Computed values

formula, symmetry, system, theory, remark, result
amorphous Ga-Zn oxide (Ga:Zn = 1:2), -, "Ga atom (bonded to 4 O; 3.89 Å from the defect) at interstitial H (charge +1; as a hydroxyl; nearest metals Zn at 2.4 Å, Zn at 2.5 Å, Ga at 2.6 Å, Zn at 2.7 Å and Ga at 3.4 Å)", HSE06 on r2SCAN geometries, such values missed their lab check; a learned potential made the glass; includes a lasting rearrangement of the glass, ⁷¹Ga quadrupole coupling constant (C_Q) 11.8 MHz
chlorinated α-Al₂O₃(0001) with surface densities of 5.1 nm⁻² terminal Cl and 5.1 nm⁻² bridging OH, -, "reaction O-H* + SiH(NMe2)3 → O-SiH(NMe2)2* + HNMe2 (first ligand exchange), 1.37 nm² supercell", ωB97M-V//r2SCAN+rVV10, "r2SCAN+rVV10 missed its lab check on barriers; the path ends above the lowest product, and the step's own rise may be far lower", "ΔE‡_overall, largest rise from any state to a subsequent one, desorption step included 2.88 eV"
gaseous PFBr2, -, name: dibromofluorophosphine, G0W0@ωB97X-D3(BJ)//ωB97X-D3(BJ), not checked against measurements, "binding energy of occupied level 10 counted down from the HOMO, degenerate levels counted once 20.7 eV; binding energy of occupied level 11 counted down from the HOMO, degenerate levels counted once 24.8 eV; binding energy of occupied level 12 counted down from the HOMO, degenerate levels counted once 25.8 eV; binding energy of occupied level 13 counted down from the HOMO, degenerate levels counted once 38.4 eV"
(2×1)-reconstructed Si(100) surface with each dimer atom capped by a single H, -, "band of the skeletal bend at C bonded to two C and O (mixed with the skeletal bend at Ir bonded to four O and Si; the 4th highest in wavenumber of 4 such; 2 modes per cell) at the reacting site after the step Si-H* + Ir(acac)3 → Si-Ir(acac)2* + Hacac, 1.2 nm² surface cell", r2SCAN+rVV10, the product may have lower forms, share of the assigned vibration in the band 47 %
"P42/nmc tetragonal ZrO₂, Ga on 6.25% of cation sites, compensating O vacancies on 1.56% of O sites", -, "coherent with the (111) plane of the polar phase at -1% biaxial strain, in its own most stable orientation, one SQS supercell (Zr₃₀Ga₂O₆₃)", LDA, the same calculation in r2SCAN+rVV10 missed its lab check; the polar phase is strongly distorted, ΔE relative to the polar Pca2_1 film -25.7 meV per formula unit
gaseous TiCl2Br2, -, name: dibromodichlorotitanium, binary-encounter-Bethe (BEB) theory on G0W0 levels//ωB97X-D3(BJ), not checked against measurements, Maxwellian electron-impact ionization rate coefficient at Te = 2 eV 3.9e-16 m³/s; Maxwellian electron-impact ionization rate coefficient at Te = 3 eV 3.7e-15 m³/s; Maxwellian electron-impact ionization rate coefficient at Te = 5 eV 2.6e-14 m³/s; Maxwellian electron-impact ionization rate coefficient at Te = 10 eV 1.4e-13 m³/s
bare RuAl(110), -, "ordered monolayer of the carboxylic acid C7H6O2 (R-COOH → RCOO* + ½ H2, R = phenyl), 3.19 molecules per nm², 2 per cell", rev-vdW-DF2, not checked against measurements; r2SCAN+rVV10's magnetism here may be an artefact, φ (uncoated substrate) 4.95 eV
amorphous In-Ga oxide (In:Ga = 1:5), -, "O atom (bonded to 3 Ga; 3.14 Å from the defect) at an O vacancy (charge 0; the missing O was bonded to 3 Ga; nearest metals Ga at 1.4 Å, Ga at 1.7 Å, Ga at 2.1 Å, Ga at 3.1 Å and Ga at 3.6 Å)", r2SCAN, not checked against measurements; a learned potential made the glass; with the core hole its sign may differ, "O 1s binding energy shift without final-state effects, relative to the O average in the defect-free film 0.32 eV; defect-induced initial-state shift in the O 1s binding energy of the same atom 0.18 eV"
unmodified gold (111), -, "ordered monolayer of the phosphonic acid C10H6F17O3P (R-PO(OH)2 → RPO3* + H2, R = 1H,1H,2H,2H-perfluorodecyl), packing density 3.43 molecules/nm², 1 per supercell", rev-vdW-DF2, this kind of calculation missed its lab check; such tilts were far too large; without the herringbone reconstruction, polar angle of the tail axis measured from the substrate normal 31 deg
a-InGaO (In:Ga = 2:1), -, "O atom (bonded to 1 In and 2 Ga; 3.06 Å from the defect) at an O vacancy holding one H (charge +1; as H on metal; the missing O was bonded to 2 In and 2 Ga; nearest metals Ga at 2.0 Å, In at 2.0 Å, In at 2.2 Å, Ga at 2.5 Å and Ga at 3.7 Å)", r2SCAN, such values missed their lab check; a learned potential made the glass, ¹⁷O C_Q 4.08 MHz; ηQ 0.85
interstitial Zn solute atom in amorphous Si:H with c_H = 10 at.%, -, "q = +2, midgap Fermi level, mean over the most stable site in each supercell", r2SCAN+rVV10 on r2SCAN geometries, not checked against measurements; a learned potential made the glass; charge or spin leaves the guest in some cells; the glass settled further in some cells, incorporation energy with respect to bulk Zn 0.82 eV; insertion energy relative to an isolated Zn atom -0.87 eV
amorphous HfO2 with 6.7 OH per nm², -, "C atom (in C6H16HfN2; bonded to 3 H and N; one of 2 alike) of the adsorbed product of the step O-H* + O-Hf(NEtMe)3* → (O)2Hf(NEtMe)2* + HNEtMe (earlier: Hf(NEtMe)4 binds at O-H and loses NEtMe as HNEtMe), coverage 0.84 per nm²", r2SCAN ΔSCF on r2SCAN+rVV10 geometries, "not checked against measurements; one small patch, and a learned potential made the glass; the product may have lower forms", "core-level shift of C 1s, referenced to C bonded to 3 H and N in isolated Hf(NEtMe)4, mean of 4 such atoms -0.93 eV; initial-state C 1s chemical shift relative to C bonded to 3 H and N in gaseous Hf(NEtMe)4, averaged over 4 such sites -0.25 eV; final-state (screening) contribution to the C 1s core-level shift relative to C bonded to 3 H and N in gaseous Hf(NEtMe)4, a mean over 4 such atoms -0.68 eV"
V₂N, P3̄1m, "Oᵢ diffusion, along [001], the slowest diffusion direction", r2SCAN + harmonic transition-state theory, "not checked against measurements; one saddle of the network is mostly a move of host atoms, with an assumed prefactor", "log10 of the diffusion coefficient in m²/s at 100 °C -41.8; log10 of the diffusion coefficient in m²/s at 400 °C -26.0; log10 of the diffusion coefficient in m²/s at 800 °C -18.7; Arrhenius activation energy Ea of diffusion at 400 °C 2.61 eV; log10 D0 (D0 in m²/s, T = 400 °C) -6.4"
GaSb (F-43m) with Be on 1.56% of the Ga sites (2.7×10²⁰ cm⁻³), -, "periodic array of neutral dopants, at the undoped r2SCAN+rVV10 lattice, no spin-orbit coupling", TASK on r2SCAN geometries, the same calculation in HSE06 missed its lab check, calculated band-gap change ΔEg for jellium hole doping of the pure host to the same carrier concentration 0.000 eV; absorption-edge blueshift for the pristine host with as many holes and a uniform compensating background 0.321 eV; optical mass of the pristine host at the same hole density with compensating jellium 0.293 m0; bare plasma frequency ωp of the pristine host at equal hole density in a uniform neutralising background 1.14 eV
"F at an interstitial site in low-density amorphous InGaZnO₄, ρ = 5.24 g cm⁻³", -, "site where it relaxes to a fluoride ion in charge state -1, F coordinated to two Zn atoms at 1.96 and 2.01 Å, EF at the CBM, relative to ½F₂", HSE06 (relaxed in HSE06), a learned potential made the glass; not checked against measurements; one site in one model, E_f (q = -1) -3.60 eV
"Y,V-codoped polar orthorhombic Hf₀.₅Zr₀.₅O₂ (Pca2₁) with 9.38% Y and 9.38% V on the cation sites", -, "0 GPa, Hf₁₃Zr₁₃Y₃V₃O₆₄ quasirandom supercell, single configuration", r2SCAN+rVV10, "not checked against measurements; the polar phase is strongly distorted; uncertain, as one strain is very soft", "polycrystalline bulk modulus in the Hill approximation 147 GPa; Hill average of the shear modulus, μH 48 GPa"
"SiHCl₃* → SiHCl₂* + Cl* reaction on Ni-precovered (22.9 Ni/nm²), Ni-terminated δ-Ni₂Si(100) with axes b < a < c", -, supercell area of 1.05 nm², optB88-vdW//rev-vdW-DF2, the same calculation in rev-vdW-DF2 missed its lab check on clean surfaces' barriers; the saddle is mainly another motion than the bond's breaking, ETS − E(separately adsorbed products) 2.26 eV; energy of the activated complex relative to the reactant in the gas phase -0.83 eV
4H-SiC, P6₃mc, "W_Si center, 4H phase, k site of the Si sublattice, +1 charge state, spin moment 1 μB", PBEsol, "its small supercell probably lowers the symmetry; rough, as its electronic state depends on the k-points", W–C interatomic distance (2 closest C neighbours) 1.98 Å; W–C distance (3rd nearest C atom) 1.99 Å; separation between tungsten and its 4th closest neighboring carbon atom 2.01 Å
perovskite-type SrTiO₃/SrHfO₃ superlattice with (110) interfaces, -, "2/2 layers, relaxed at zero stress, Pc, referred to pseudocubic axes, a ≤ b", PBEsol, not checked against measurements, lattice parameter a 3.977 Å; unit cell parameter b 3.977 Å; lattice constant c 4.026 Å; V/f.u. 63.68 Å3; avg. ∠M–X–M (X = anion linking MX₆ octahedra) 161.6 deg
transition state for conversion of SiH(CH₃)₃ and PH₃ into CH₃Si(CH₃)₂PH₂ and H₂ by homogeneous vapor-phase protonolysis, -, reaction path with 2S+1 = 1, ωB97X-D3(BJ), -, forming H–H bond length 1.26 Å; H-H Mayer bond order (forming bond) 0.24
Int2 of Si-Si bond breaking in Si(SiH₃)F₂-SiH₃ by OH⁻ in aqueous solution (cluster model of silicon), -, "no further explicit waters, etchant at 1 mol/L, associative path; at this point: with the bond broken and a new group on the center", ωB97M-V/SMD//B3LYP-D4, -, charge of the central Si in Knizia's intrinsic atomic orbital scheme 1.63 e; leaving-silicon IAO charge -0.21 e; Wiberg index of the Si–O bond just formed 0.85
a shorted capacitor of polar (Pca21) Hf0.5Zr0.5O2 (001) between Mo(110) electrodes, -, "8 cation planes thick, ordered alloy, bcc Mo strained to fit the film, abrupt single-domain model, polarization counted from cubic fluorite, with Nb in place of the metal of the electrode's first plane at its top interface, polarized toward the top interface", TASK on r2SCAN+rVV10 geometries, not checked against measurements, top-interface electron Schottky barrier shift with respect to the unmodified interface -0.38 eV
α-cristobalite SiO₂(101) with 4.9 OCH₃ per nm², -, "etch step (*O)3Si(OCH3) + HF(g) + HF(g) → (*O)2SiF(OCH3) + *OH + HF(g) (HF breaking the Si-O back bond, with a second HF as the proton's relay), cell area 1.63 nm²", HSE06-D3(BJ)//r2SCAN+rVV10 with a ωB97M-V cluster correction, not checked against measurements, total adsorption energy of the two co-adsorbed reactants (negative for exothermic adsorption) -0.86 eV; reaction energy from separated reactants to separated products 0.46 eV; ΔE_rxn from isolated reactants to adsorbed products (before desorption) 0.10 eV
β-Ga2O3, C2/m, "Al on Ga's site next to Li on Ga's site, charge 0, spin 1, on the Ga site with 4 O at a mean 1.84 Å and the Ga site with 6 O at a mean 2.00 Å, about C1 symmetry, nucleus: O with 1 Ga at 1.90 Å, 1 Al at 1.94 Å and 1 Li at 1.98 Å, 3.06 Å from the atom with the most spin", HSE06, -, ¹⁷O principal hyperfine coupling constant (smallest in magnitude) 32.7 MHz; oxygen-17 hyperfine interaction tensor eigenvalue with the middle absolute value 34.2 MHz; largest-magnitude principal value of the ¹⁷O hyperfine tensor -154 MHz; core-polarisation term of the isotropic ¹⁷O HFCC 53.2 MHz
F⁻-induced Ge-Si bond rupture with NH₄⁺ present in the GeH₃-SiH₃ cluster model of SiGe in aqueous media, -, "microsolvated by 3 additional H2O, c(preassociated etchant) = 1 mol/L, direct path without an adduct", PBE0-D3(BJ)/SMD//B3LYP-D4, "this method missed its lab check; the change with temperature is unreliable; rough, as its top isn't a saddle; ωB97M-V's barriers for Ge and SiGe are far above those from measured etch rates", log10 of the Eyring rate constant per bond (s⁻¹) at 80 °C and 1 M preassociated etchant -13.2
"Si0.5Ge0.5(100)-(2×1), with one H on each dimer atom", -, "C atom (in C9H17N2Zr; bonded to 3 H and N; one of 4 alike) of the adsorbed product of the step Si-H* + ZrCp(NMe2)3 → Si-Zr(C5H5)(NMe2)2* + HNMe2, coverage 0.82 per nm²", r2SCAN on r2SCAN+rVV10 geometries, one random arrangement of the alloy; the product may have lower forms, C Bader charge (ground state) 0.32 e; atoms-in-molecules (AIM) charge on C with the core vacancy present and its charge counted -0.76 e; adsorbate's uptake of Bader electrons in response to core ionisation (overstates the charge transfer) 0.15; range of initial-state C 1s core-level shifts among like atoms (max − min) 0.39 eV
amorphous In-Ga-Zn-O (In:Ga:Zn = 2:1:1), -, "Zn atom (bonded to 4 O; 3.05 Å from the defect) at an O vacancy holding one H (charge -1; as H on metal; the missing O was bonded to 1 In, 1 Ga and 1 Zn; nearest metals Zn at 1.5 Å, Ga at 1.8 Å, In at 2.0 Å, Ga at 2.7 Å and Zn at 3.5 Å)", r2SCAN, "such values missed their lab check; a learned potential made the glass; the structure isn't a minimum in HSE06; it may ionize in a larger cell; metals trap two of the electrons, and in HSE06 such forms are almost never as stable as charge +1", ⁶⁷Zn quadrupole coupling C_Q (eQV_zz/h) 21.5 MHz; ηQ 0.31
amorphous In-Ga-Zn-O (In:Ga:Zn = 5:1:3), -, "H atom (neighbours Zn at 1.62 Å (which has 3 O), In at 2.09 Å (5 O); nearest O at 2.58 and 2.62 Å) at an O vacancy holding one H (charge -1; as H on metal; the missing O was bonded to 3 In and 1 Zn; nearest metals In at 2.0 Å, In at 2.0 Å, Zn at 2.3 Å, In at 2.5 Å and In at 3.7 Å)", LAK on r2SCAN geometries, "such values missed their lab check, which had only other elements; a learned potential made the glass; it may ionize in a larger cell; metals trap two of the electrons, and in HSE06 such forms are almost never as stable as charge +1", ²H quadrupole coupling C_Q (eQV_zz/h) 0.046 MHz; ηQ 0.51
gas-phase reaction MoO(NH₂)₂Cl₂ + NH₃ → MoO(NH₂)₃Cl + HCl, -, -, PW6B95-D3(BJ)//ωB97X-D3(BJ), the same calculation in ωB97M-V missed its lab check on activation energies; a lower saddle may exist, enthalpy of the singlet transition state for step 2 of 2 relative to the separated reactants at 298 K 41.0 kJ mol⁻¹
vacant Ga site near the interface of pseudomorphic Al₀.₅Ga₀.₅N on GaN(0001), -, "1.6 Å into Al₀.₅Ga₀.₅N from interface 1, Ga-face (0001) GaN against Al₀.₅Ga₀.₅N, site bonded to 4 N", HSE06, one site in one model; the defect moves or rebonds away from this site, "net spin moment of the cell at charge +2 1 Bohr magnetons; shortest distance between N atoms on opposite sides of the vacancy, charge state +2 1.43 Å; max. Hirshfeld spin per atom (N, q = +2) 0.59 Bohr magnetons"
cubic Y2O3, Ia-3, "N on O's site next to a vacancy of O, in the lowest form on its migration path", r2SCAN, a rival form or path lies close; not checked against measurements, defect relaxation volume in charge state -1 at EF = E_VBM 5.4 Å3; defect relaxation volume in charge state -1 at EF = E_CBM 1.0 Å3
reaction Rh(CH3C(O)CHC(CH2)O)(cod)* → Rh(cod)* + CH3C(O)CHC(CH2)O* on Rh(100), -, "cod: 1,5-cyclooctadiene", harmonic transition-state theory on RPBE//rev-vdW-DF2, "a bond is so stretched that an adsorbate may be little more than its pieces; the saddle has no imaginary mode on a rigid slab; the barrier may be too low, as DFT didn't follow the whole path", base-10 logarithm of the forward reaction rate constant in s⁻¹ at 200 °C 7.3; base-10 logarithm of the forward reaction rate constant in s⁻¹ at 300 °C 8.2; base-10 logarithm of the forward reaction rate constant in s⁻¹ at 400 °C 8.9